Calculations on NaLa3Te4 (I4/mmm) with r2SCAN yield a ΔH_f of -1.75 eV per atom.